| formula | space group | case | method | remark | average outward movement of the atoms coordinating the defect site [Å] | maximum change in position of a host atom [Å] |
|---|---|---|---|---|---|---|
| LaScAl2 | Fm-3m | neutral La-on-Al antisite, 64-atom cell | r²SCAN | - | 0.093 | 0.247 |
| BiAg₃Te₄ | C2/m | neutral bismuth-on-silver antisite defect (Bi(Ag)) (site 2 of 2), 24-atom host supercell | r²SCAN | - | 0.098 | 0.380 |
| ZrHf₂S₄Te₂ | P3m1 | neutral zirconium-site vacancy (V(Zr)), 36-atom host supercell | r²SCAN+D3(BJ) | - | -0.054 | 0.395 |
| Sn₃Ge₅Si₄ | Cm | neutral germanium-site vacancy (V(Ge)) (site 3 of 5), 36-atom host supercell | r²SCAN | - | -0.492 | 2.075 |
| Nb₃Ti₃Si₄ | Amm2 | neutral silicon-site vacancy (V(Si)) (site 3 of 3), 30-atom host supercell | r²SCAN | - | 0.005 | 0.110 |
| Mo₆WNb | P4/mmm | neutral niobium-on-tungsten antisite defect (Nb(W)), 32-atom host supercell | r²SCAN | - | 0.017 | 0.017 |
| SnGe | Cm | neutral tin-site vacancy (V(Sn)) (next to 3 Ge and 1 Sn), 36-atom host supercell | r²SCAN | doubtful: a label or description may not fit the structure that was computed | -0.670 | 2.401 |
| VNbTa₄N₆ | P6̄ | neutral vanadium-on-tantalum antisite defect (site 3 of 3), 36-atom host supercell | r²SCAN | - | -0.028 | 0.042 |
| ZrHfS₃Te | P3̄m1 | neutral zirconium-site vacancy (V(Zr)), 36-atom host supercell | r²SCAN+D3(BJ) | - | 0.078 | 0.778 |
| AgPdO₂ | C2/m | neutral palladium-site vacancy (V(Pd)) (4-fold site), 24-atom host supercell | r²SCAN | - | 0.073 | 0.085 |
| Cd₃AsI₃ | Pm | neutral arsenic-site vacancy (V(As)), 28-atom host supercell | r²SCAN | - | -0.460 | 1.483 |
| AlRu₄Hf₃ | R3̄m | neutral aluminum-on-hafnium antisite defect (Al(Hf)) (14-fold site), 32-atom host supercell | r²SCAN | - | -0.037 | 0.114 |
| Al₃PtTa₂ | R3̄m | neutral tantalum-site vacancy (V(Ta)), 24-atom host supercell | r²SCAN | - | 0.013 | 0.067 |
| Sc2Zn3Si | Fmmm | neutral Zn vacancy (site 1 of 2), 36-atom cell | r²SCAN | - | -0.081 | 0.204 |
| Co₈WTa₃ | P3m1 | neutral tantalum-site vacancy (V(Ta)) (next to 12 Co, 3 Ta and 1 W), 36-atom host supercell | GGA-PBEsol | - | -0.042 | 0.288 |
| Cr₂Ti₂C₃N | R3̄m | neutral titanium-site vacancy (V(Ti)), 32-atom host supercell | r²SCAN | - | 0.035 | 0.159 |
| Co₂MnSi | P4/mmm | neutral manganese-site vacancy (V(Mn)), 32-atom host supercell | r²SCAN | - | -0.025 | 0.031 |
| MoTa₂N₃ | P6̄m2 | neutral nitrogen-site vacancy (V(N)) (next to 6 Ta), 24-atom host supercell | r²SCAN | - | 0.001 | 0.025 |
| Hg₃Cd₃S₅Te | P3m1 | neutral mercury-site vacancy (V(Hg)) (site 3 of 3), 36-atom host supercell | r²SCAN | - | -0.117 | 0.203 |
| In₅Ag₈Ni | Pm | neutral nickel-on-silver antisite defect (Ni(Ag)) (site 7 of 8), 28-atom host supercell | r²SCAN | - | -0.059 | 0.151 |
| Sc₅Ge₂Te₂ | Cmce | neutral scandium-site vacancy (V(Sc)) (14-fold site), 36-atom host supercell | r²SCAN | - | -0.037 | 0.115 |
| AgPd₃Ca₂ | R3̄m | neutral palladium-site vacancy (V(Pd)), 24-atom host supercell | r²SCAN | - | -0.031 | 0.081 |
| Ni2HfGe2 | P4/nmm | neutral Ni vacancy (5-fold site), 40-atom cell | r²SCAN | - | -0.141 | 0.164 |
| Ga₃In₅Ba₂ | P4̄m2 | neutral gallium-site vacancy (V(Ga)) (4-fold site), 30-atom host supercell | r²SCAN | - | 0.206 | 0.248 |
| In5Al2P4Sb3 | Cm | neutral Sb-on-In antisite (site 1 of 5), 42-atom cell | r²SCAN | - | 0.162 | 0.416 |
| Co₃Fe | I4/mmm | neutral iron-site vacancy (V(Fe)), 32-atom host supercell | GGA-PBEsol | - | -0.049 | 0.053 |
| Ta2Rh5Ni | Pbam | neutral Rh vacancy (site 3 of 3), 32-atom cell | r²SCAN | - | -0.043 | 0.086 |
| B1 PbTe | - | neutral lead-site vacancy (V(Pb)), 32-atom host supercell | r²SCAN | - | 0.015 | 0.041 |
| Nb₃TaTi₄C₈ | C2/m | neutral titanium-site vacancy (V(Ti)) (site 2 of 2), 48-atom host supercell | r²SCAN | - | 0.073 | 0.101 |
| LiSc2NbN4 | Fmm2 | neutral Sc-on-Li antisite, 32-atom cell | r²SCAN | - | -0.052 | 0.361 |
| ScAu4Zn3 | P4/mmm | neutral Zn vacancy (site 3 of 3), 32-atom cell | r²SCAN | - | -0.086 | 0.086 |
| Sc4GeTeSe2 | P2/m | neutral Se vacancy (site 2 of 2), 32-atom cell | r²SCAN | - | 0.058 | 0.067 |